Calculated properties

Compound	Symmetry	System	Functional	Remark	Result
TiNbMnRu	P4mm, #99	-	PET-OMat-S (machine-learned potential)	-	lowest q = 0 optical phonon frequency ν<sub>opt</sub> (minus sign if imaginary) 135.9 cm⁻¹
La2PdGa	P4/mmm	-	PET-OMat-S (machine-learned potential)	-	single-crystal elastic constant C44 17.63 GPa; Poisson's ratio (Voigt–Reuss–Hill average) 0.345; longitudinal sound velocity v<sub>l</sub> (polycrystalline) 3.409 km s⁻¹; shear sound speed (polycrystalline) 1.657 km s⁻¹; θ<sub>D</sub> from elastic constants 187.2 K
FrLi2As	Pmmn	(010) surface, 14.1 Å film	r2SCAN+D3(BJ)+SOC	-	surface energy 0.45 J/m²
Ti<sub>2</sub>RuAu	P4/mmm, #123	-	DFT (PBEsol)	-	cell volume per atom 15.4 Å³ per atom
dicobalt germanide	Pnma, #62	-	r2SCAN meta-GGA	-	cell volume per atom 11.3 Å³ per atom
Cs<sub>2</sub>Br<sub>2</sub>ClF<sub>3</sub>	P3m1, #156	-	r2SCAN meta-GGA	doubtful	hole effective mass (harmonic mean over directions) 7.229 m_e
BaSr<sub>3</sub>Hf<sub>2</sub>Se<sub>8</sub>	Pm, #6	-	r2SCAN meta-GGA	-	hole effective mass (harmonic mean over directions) 1.138 m_e
SrPd<sub>2</sub>Ga	P6<sub>3</sub>/mmc, #194	-	SevenNet-l3i5 (machine-learned potential)	-	heat of formation -0.70 eV atom⁻¹